DFT results

- TaS2 (tantalum sulfide) in #166: LDA near-Fermi-level density of states (DOS, window half-width ≈ 0.2 eV) 0.468 states/eV per atom, mean magnitude of the group velocity on the Fermi surface 5.500 10⁵ m/s